| compound | space group | system | method | remark | change in the rigid work of separation per Cu atom (from the pure crystal's) [eV] | peak traction (in rigid separation) [GPa] | relative change in the peak traction (from the pure crystal's) [%] |
|---|---|---|---|---|---|---|---|
| elemental ruthenium | #194 | cleavage fracture on a (0001) plane decorated with Cu_Ru substitutional defects, 15.79 Cu per nm² or 1 per primitive cell of the plane, neutral cell, cut between atomic planes 2.13 Å apart | r²SCAN | not checked against measurements | -0.77 | 26.3 | -31.9 |